DFT results

formula; case; method; remark; result
N2 on the (110) surface of molybdenum precovered with 16.9 silicon atoms per nm²; 1.12 nm² cell; optB88-vdW//rev-vdW-DF2; the same calculation in rev-vdW-DF2 missed its lab check on clean surfaces; adsorbate binding energy (negative = attractive) -0.16 eV
NO adsorbed on the Rh (211) facet; -; optB88-vdW//rev-vdW-DF2; the same calculation in rev-vdW-DF2 missed its lab check; "adsorbate binding energy (negative = attractive) -2.83 eV; formation energy relative to NH3(g), H2O(g) and H2(g) 1.27 eV"